Computed values

| Formula | Case | Method | Remark | Result |
|---|---|---|---|---|
| pristine Al(111) | surface Al atom (bonded to 6 Al, and to Cl of the adsorbate; 0.3 Å above the adsorbate-free surface's top heavy atom) beside the adsorbed product of the step AlCl3 → AlCl2* + Cl*, adsorbate coverage of 0.91 per nm² | PBEsol ΔSCF on r2SCAN+rVV10 geometries | its lab check passed, but had no case like this; the product may have lower forms | Al 2p3/2 binding energy (referenced to the Fermi level, calibrated to one measured line) 73.03 eV; Al 2p3/2 chemical shift referenced to the substrate's own Al 2p3/2 line 0.38 eV |
| bare (1-102) surface of α-Al2O3 | surface Al atom (bonded to 5 O, and to O of the adsorbate; 0.3 Å below the adsorbate-free surface's top heavy atom; one of 2 alike) beside intact adsorbed acetylacetone (enol), adsorbate coverage of 0.82 per nm² | HSE06 ΔSCF on r2SCAN+rVV10 geometries | its calibration, in a metal, may not carry over; at best metastable, as a reacted form is lower | EB(Al 2p3/2) (adsorbate-free surface E_vac = 0, calibrated to one experimental line) 79.24 eV |
| AlN(0001), with three F for every four top Al atoms | surface Al atom (bonded to 3 N, and to C of the adsorbate; 1.6 Å below the adsorbate-free surface's top heavy atom) beside reacted GaMe3 (split into C2H6Ga (on Al and F) and CH3 (on Al)), coverage 1.00 per nm² | r2SCAN ΔSCF on r2SCAN+rVV10 geometries | its lab check passed, but had no case like this; the slab has an unscreened polarization field; the slab's own field lowers the top's lines by roughly 0.55 eV against the substrate's; its calibration, in a metal, may not carry over; other products may be lower | EB(Al 2p3/2) (adsorbate-free surface E_vac = 0, calibrated to one experimental line) 79.12 eV |